{"compound": "BiNbC2", "space_group": "No. 160", "method": "PBE+D3(BJ)", "calculated energy gap [eV]": 0.33}
{"compound": "Al2AsSb (11-20)", "space_group": "No. 160", "system": "t_film = 8.5 Å", "method": "HSE06", "ionisation energy [eV]": 5.48}
{"compound": "Ge2Sb4SeTe7", "space_group": "No. 8", "method": "r²SCAN+rVV10", "E_form [eV atom⁻¹]": -0.12}
{"compound": "orthorhombic yttrium nickelate perovskite", "system": "neutral O vacancy (VO) (5-fold site), 40-atom host supercell", "method": "r²SCAN", "remark": "doubtful: the moment doesn't fit the electron count, so bands are partly filled on this k-mesh", "calculated occupied-unoccupied gap [eV]": 0.000}